First-principles data

Q: What does DFT-r2SCAN give for the (010) surface of BeCdGe2As4 (space group Pc)?
A: The surface energy σ is 0.6 J m⁻².

Q: What does r2SCAN+rVV10 give for the (100) facet of Ge5NbOF15 (space group P1)?
A: The surface energy σ is 0.4 J m⁻².

Q: What does DFT-r2SCAN give for the (111) surface of Ca8Ga12O25(O2) (space group Cmm2) (remark: may be polar)?
A: The surface energy σ is 1.3 J m⁻².

Task: estimate the DFT-r2SCAN result for the (110) facet of La3Pd3O11 (space group Pn-3).
Answer: surface energy σ 1.4 J m⁻²